{"compound": "I adatom overlayer on N/Ti-terminated TiN(100)", "system": "A = 1.07 nm²", "method": "r²SCAN+rVV10//rev-vdW-DF2", "remark": "not checked against measurements", "ΔEf per adsorbate at 0.9 nm^-2 vs. I2(g), mean [eV]": -2.19, "ΔEf per adsorbate at 1.9 nm^-2 vs. I2(g), mean [eV]": -2.06, "ΔEf per adsorbate at 2.8 nm^-2 vs. I2(g), mean [eV]": -1.97, "ΔEf per adsorbate at 3.7 nm^-2 vs. I2(g), mean [eV]": -1.90, "ΔEf per adsorbate at 4.7 nm^-2 vs. I2(g), mean [eV]": -1.80, "ΔEf per adsorbate at 5.6 nm^-2 vs. I2(g), mean [eV]": -1.74}
{"compound": "adlayer of MoCp on Mo(321)", "system": "A = 1.67 nm²", "method": "rev-vdW-DF2", "remark": "not checked against measurements; at best metastable in rev-vdW-DF2", "mean reaction energy per adsorbate for forming the adlayer from Mo(s), CH4(g) and H2(g), at 3.0 nm⁻² [eV]": 3.85}
{"compound": "an adlayer of iPr-amd on Co/Si-terminated CoSi2(110)", "system": "1.62 nm² cell, iPr-amd: N,N'-diisopropylacetamidinate", "method": "optB88-vdW//rev-vdW-DF2", "remark": "not checked against measurements; a forced packing, past saturation", "adsorbate formation energy, averaged over all adsorbates at 2.5/nm², with respect to CH4(g), NH3(g) and H2(g) [eV]": 6.13}
{"compound": "methylcyclopentadienyl (MeCp) adlayer on the (211) face of iridium", "system": "A = 1.09 nm²", "method": "rev-vdW-DF2", "remark": "not checked against measurements", "mean energy of formation per adsorbate from CH4(g) and H2(g) at 0.9 per nm² [eV]": 3.53, "mean energy of formation per adsorbate from CH4(g) and H2(g) at 1.8 per nm² [eV]": 3.67, "mean energy of formation per adsorbate from CH4(g) and H2(g) at 2.7 per nm² [eV]": 3.94}